[r2SCAN+D3(BJ)-ATM] Li₅TaO₅ (lithium tantalum oxide) in C2/m: ΔH_f = -2.56 eV atom⁻¹
[r2SCAN meta-GGA] ordered LiMg₀.₅Hg₀.₅Sb in P4̄m2: ΔH_f = -0.51 eV atom⁻¹
[SevenNet-l3i5 (machine-learned potential)] Zr3Ti3AgIn in R3: ΔH_f = -0.09 eV atom⁻¹
[HSE06 hybrid DFT] AgSeO₃ in P2₁/m: ΔH_f = -0.34 eV atom⁻¹
[RPA@r2SCAN] AlB2-type HfB2 in P6/mmm (remark: doubtful: it includes the strain energy of another functional's geometry): ΔH_f = -1.03 eV atom⁻¹ [observed: formation enthalpy -80 kcal/mol (298 K)]
[r2SCAN meta-GGA] CuCd₂As₂O₈ in P1̄: ΔH_f = -1.33 eV atom⁻¹
[BLYP+D3(BJ)] ordered GaSe₀.₅S₀.₅ in P2/m: ΔH_f = -0.71 eV atom⁻¹
[r2SCAN meta-GGA] ordered Rb₀.₅K₀.₅NbO₃ in R3m: ΔH_f = -2.74 eV atom⁻¹
[r2SCAN+D3(BJ)-ATM] Ca₂S₃O₃ in C2: ΔH_f = -1.61 eV atom⁻¹
[r2SCAN+rVV10] AgPbBr₃ (silver lead bromide) in Pm: ΔH_f = -0.91 eV atom⁻¹
[HSE06 hybrid DFT] ordered Rb₀.₅K₀.₅CaP in P4mm: ΔH_f = -0.85 eV atom⁻¹
[revTPSS] LaScS₃ (lanthanum scandium sulfide) in Cmcm (remark: doubtful: it includes the strain energy of another functional's geometry): ΔH_f = -2.17 eV atom⁻¹
[optB88-vdW] In₂AlGa₃Sb₆ (indium aluminum gallium antimonide) in P1 (remark: doubtful: it includes the strain energy of another functional's geometry): ΔH_f = -0.13 eV atom⁻¹
[rSCAN] Ge4S3Te in C2/m (remark: doubtful: it includes the strain energy of another functional's geometry): ΔH_f = -0.08 eV atom⁻¹
[r2SCAN meta-GGA] ZnIn₂S₂Se₂ in C2: ΔH_f = -0.79 eV atom⁻¹
[SevenNet-l3i5 (machine-learned potential)] MgLu3O in Pmmm (remark: doubtful: it relaxed to a cell whose proportions differ from the given one's by over 8%): ΔH_f = -1.23 eV atom⁻¹